DFT results

## Ru3Co2NiAl6 (Cmmm)
DFT-r2SCAN results
D(E) averaged from about 0.4 eV below to about 0.4 eV above EF: 0.509 states/eV per atom